Computed values

[r2SCAN+rVV10//rev-vdW-DF2] *CCH₂CH₂CO + *O → *CCHCH₂CO + *OH on Ru(0001) (remark: not checked against measurements): reaction energy (each species adsorbed separately) = 0.73 eV
[r2SCAN+rVV10//rev-vdW-DF2] dissociation step *Mo(CH₂CHCH₂)(CO) → *Mo(CH₂CHCH₂) + *CO on the (110) facet of Mo (remark: this method puts whole depositions too far uphill): reaction energy (each species adsorbed separately) = 0.60 eV